crystal & space group & functional & ΔE_mix vs. C2/m MgZnGeO4 and C2/m MgZnSiO4 [meV/atom] \\
\hline
Mg2Zn2SiGeO8 & Cm & DFT (PBE) & 0.602 \\